orthorhombic rubidium scandium selenide (Rb2ScSe3) (space group Cmcm)
functional: r2SCAN+rVV10
interband ε2 (3 eV): 1.0
interband ε2 (5 eV): 4.4

ZrNiSb (space group F-43m)
functional: r2SCAN
interband ε2 (0.5 eV): 11
interband ε2 (0.75 eV): 4.8
interband ε2 (1 eV): 4.3
interband ε2 (1.25 eV): 4.9
interband ε2 (1.5 eV): 4.2
interband ε2 (2 eV): 5.3

orthorhombic CuBi intermetallic (space group Pmma)
functional: r2SCAN+rVV10
interband ε2 (3 eV): 19
interband ε2 (5 eV): 7.9

tetragonal Y2NiRh3Ga4 intermetallic (space group P-4m2)
functional: r2SCAN
interband ε2 (0.5 eV): 94
interband ε2 (0.75 eV): 57
interband ε2 (1 eV): 39
interband ε2 (1.25 eV): 26
interband ε2 (1.5 eV): 19
interband ε2 (2 eV): 15

purple plague (AuAl2) (space group Fm-3m)
functional: r2SCAN
interband ε2 (3 eV): 16
interband ε2 (5 eV): 6.8

orthorhombic lithium germanide (Li9Ge4) (space group Cmcm)
functional: r2SCAN
interband ε2 (3 eV): 10
interband ε2 (5 eV): 7.4

LaPdPtGa2 (space group P4/nmm)
functional: r2SCAN
interband ε2 (3 eV): 8.0
interband ε2 (5 eV): 6.7

monoclinic BaMg3Au intermetallic (space group P2_1/m)
functional: r2SCAN
interband ε2 (0.5 eV): 94
interband ε2 (0.75 eV): 59
interband ε2 (1 eV): 39
interband ε2 (1.25 eV): 30
interband ε2 (1.5 eV): 23
interband ε2 (2 eV): 14